Computed values

Formula, Symmetry, Case, Functional, Result
Ti-Ta-Fe-Co compound TiTaFeCo, "F-43m, cubic", under biaxial strain of -3% in the (001) plane, LDA (VWN), DOS near EF (about ±0.2 eV) 1.278 states/eV per atom; mean carrier speed at the Fermi energy 2.712 10⁵ m/s; largest atomic spin magnetic moment 0.000 Bohr magnetons
Sr2Cu3O5 (strontium copper oxide), "Cmmm, orthorhombic", "uniaxial ε_[100] = +1.6%, ε⊥ = 0", PBEsol, calculated E_gap 0.00 eV